First-principles data

crystal & case & method & remark & quadrupole coupling C_Q of ⁷¹Ga [MHz] \\
\hline
amorphous In-Ga-O with In:Ga = 1:5 & Ga atom (bonded to 4 O at 1.81 to 1.90 Å) (the lower in coupling of 2 such), non-defective cell, melt-quench realization 3 & r2SCAN with semicore states & such values missed their lab check; a learned potential made the glass & -25.6 \\
amorphous Ga-Zn-O with Ga:Zn = 5:1 & Ga atom (bonded to 4 O; 3.36 Å from the defect) at an O vacancy with one H 2.4 Å away (charge -1; as H on metal; the missing O was bonded to 3 Ga; the metals nearest to the vacant site are Ga at 1.5 Å, Ga at 1.7 Å, Ga at 2.1 Å, Ga at 3.1 Å and Zn at 3.4 Å) & LAK on r2SCAN geometries & such values missed their lab check; a learned potential made the glass; metals trap two of the electrons & 7.4 \\
amorphous In-Ga oxide (In:Ga = 1:2) & Ga atom (bonded to 4 O; 2.83 Å from the defect) at interstitial H (charge +1; as a hydroxyl; nearest metals Ga at 2.2 Å, Ga at 2.4 Å, Ga at 2.7 Å, Ga at 2.7 Å and Ga at 2.8 Å) & HSE06 on r2SCAN geometries & such values missed their lab check; a learned potential made the glass; includes a lasting rearrangement of the glass & 20.2 \\
amorphous Ga2O3 & Ga atom (bonded to 4 O at 1.84 to 1.86 Å) (the higher in coupling of 2 such), defect-free, quenched sample 8 & r2SCAN with semicore states & such values missed their lab check; a learned potential made the glass & 6.9 \\
amorphous Ga-Zn oxide (Ga:Zn = 2:1) & Ga atom (bonded to 4 O; 3.39 Å from the defect) at an O vacancy (charge +2; the missing O was bonded to 2 Ga and 1 Zn; nearest metals Ga at 2.0 Å, Ga at 2.3 Å, Zn at 2.5 Å, Ga at 3.1 Å and Ga at 3.4 Å) & HSE06 on r2SCAN geometries & such values missed their lab check; a learned potential made the glass; includes a lasting rearrangement of the glass & -17.5 \\
amorphous In-Ga-Zn oxide (In:Ga:Zn = 2:3:1) & Ga atom (bonded to 4 O; to 5 O without the defect; 2.30 Å from the defect) at an O vacancy holding two H (charge +2; as one H on metal and a hydroxyl; the missing O was bonded to 1 In, 2 Ga and 1 Zn; nearest metals Ga at 1.8 Å, Ga at 2.3 Å, In at 2.4 Å, Zn at 2.8 Å and Ga at 3.4 Å) & HSE06 on r2SCAN geometries & such values missed their lab check; a learned potential made the glass & -16.4 \\
amorphous 1:4:1 indium-gallium-zinc oxide & Ga atom (bonded to 4 O at 1.81 to 1.89 Å) (the 4th highest in coupling of 4 such), non-defective cell, melt-quench realization 3 & LAK on r2SCAN geometries & such values missed their lab check; a learned potential made the glass; the sign means little, as η is near 1 & -16.6 \\
amorphous Ga-Zn-O with Ga:Zn = 1:1 & Ga atom (bonded to 4 O at 1.82 to 1.87 Å), non-defective cell, melt-quench realization 4 & r2SCAN with semicore states & such values missed their lab check; a learned potential made the glass & -14.6 \\